First-principles data

Ca2PbTiSi2O10 (P-1) by DFT-HSE06 -> computed minimum direct band gap 4.06 eV
Y2PdAu3(112) surface (P4mm, tetragonal) by DFT (LDA) -> surface formation energy 1.41 J m⁻²
HfZr2P (P4_2/n, tetragonal) by DFT-r2SCAN -> magnetic moment per atom 0.00 μ_B/atom
Ta4Bi (P4/nmm) by DFT-r2SCAN -> bulk modulus 74 GPa
Ca3CdO4 (Pm-3m, cubic) by DFT-r2SCAN -> V/N 13.6 Å³/atom
MgBe3Te4 (Pmn2_1, orthorhombic) by r²SCAN+rVV10 -> magnetic moment per atom 0.00 μ_B/atom
Ba6SnO2(11-2) surface (C2/m, monoclinic) by r²SCAN+rVV10 -> surface formation energy 0.38 J m⁻²
Mg2ZrO4(110) surface (P4_122, tetragonal) by DFT-r2SCAN -> surface formation energy 1.29 J m⁻²
KBa4O4 (I4/m, tetragonal), spin-unpolarized by DFT-r2SCAN -> formation enthalpy -2.33 eV per atom
rock-salt ScP (Fm-3m, cubic) by DFT-r2SCAN -> crystallographic density Dx 3.35 g/cm^3, cohesive energy per atom 5.40 eV per atom, total DOS at the Fermi energy 0.103 per eV per atom [measured: density 3.365 g/cm³ (NaCl type, powder, x-ray density), cohesive energy 5.503 eV per atom (heats of formation)]
Mg3Ge2Se2 (R-3m, rhombohedral) by DFT-HSE06 -> computed minimum direct band gap 0.16 eV
Ti3W3Be4Si2 (Amm2, orthorhombic) by DFT-r2SCAN -> V/N 12.7 Å³/atom
CoZr2PTe2 (R-3m, rhombohedral) by DFT-r2SCAN -> crystallographic density Dx 6.99 g/cm^3, energy relative to competing phases 150 meV/atom, cohesive energy per atom 4.95 eV per atom, total DOS at the Fermi energy 0.37 per eV per atom
Ta2Co3Ga (P6_3/mmc, hexagonal) by DFT-PBEsol -> computed Eg 0.00 eV
Ti3Cu2C2 (R-3m, rhombohedral) by DFT-r2SCAN -> formation enthalpy -0.56 eV per atom
Li2Al2W3TeO16 (P1) by DFT-r2SCAN -> electronic dielectric permittivity εel (r2SCAN meta-GGA) 4.22
Ca2GdO3 (P-3m1, trigonal) by DFT-r2SCAN -> elongation of the Wulff polyhedron 1, flatness of the Wulff construction 1.04, ⟨γ⟩_Wulff 0.81 J m⁻², E_form (5 nm NP) -3.009 eV per atom, sphericity of the equilibrium crystal shape 0.87
Ti2GaN MAX phase(10-12) surface by DFT-r2SCAN -> work function φ 3.56 eV
Tl3TaTe4 (Pnma, orthorhombic) by r²SCAN+rVV10 -> formation enthalpy -0.33 eV per atom
Ni2Ir3Pt3 (P4/nmm) by DFT-r2SCAN -> shear modulus 142 GPa, Young's modulus 365 GPa
CdInAlGeP4 (I-4) by DFT-r2SCAN -> V/N 22.7 Å³/atom
Ag2CdGeTeSe3 (Cm, monoclinic) by DFT-HSE06 -> computed minimum direct band gap 0.70 eV, computed Eg^SOC 0.62 eV
HgSiS3 (Pnma) by DFT-r2SCAN -> crystallographic density Dx 4.35 g/cm^3, energy relative to competing phases 31 meV/atom, cohesive energy per atom 3.32 eV per atom
Hg3ZnSe4 (I-42m) by the study of doping limits (r²SCAN, against HSE06's band edges) -> E_pin(p-type) − E_VBM -0.05 eV, E_CBM − E_pin for n-type doping -0.85 eV
Rb3Na(TeO3)2(0001) surface (P-3, trigonal), against: Si by band alignment (HSE06, as a correction to r²SCAN+rVV10) -> HSE06 conduction-band discontinuity ΔEC at the lowest-energy face with respect to silicon 4.15 eV, HSE06 hole barrier Φh from Si at the lowest-energy surface -0.49 eV, HSE06 limiting injection barrier from Si -0.49 eV
Th2TiC2Se2 (I4/mmm, tetragonal) by DFT-r2SCAN -> magnetic moment per atom 0.00 μ_B/atom
Ir4Ga3Ge4 (R-3m, rhombohedral) by DFT-r2SCAN -> formation enthalpy -0.30 eV per atom
SnTe (P4_12_12, tetragonal) by rev-vdW-DF2 -> formation enthalpy -0.27 eV per atom [measured: SnTe (cubic, Fm-3m): formation enthalpy -61.1 kJ/mol, or -0.317 eV/atom]
SrAg2Au4 (I4/mmm, tetragonal) by r²SCAN+rVV10 -> elongation of the Wulff polyhedron 1.07, flatness of the Wulff construction 1, fraction of the Wulff shape covered by the predominant {hkl} family 26 %, ⟨γ⟩_Wulff 1.06 J m⁻², E_form (5 nm NP) -0.206 eV per atom, sphericity of the equilibrium crystal shape 0.97
Mg3ZnSe4(211) surface (P-43m, cubic) by DFT-r2SCAN -> surface formation energy 0.70 J m⁻²
NH4Mo6S12·3NH3 (Pm) by r²SCAN+rVV10 -> bulk modulus 32 GPa
ZnGa3Ge2As3Te (P-3m1, trigonal) by DFT-r2SCAN -> V/N 23.9 Å³/atom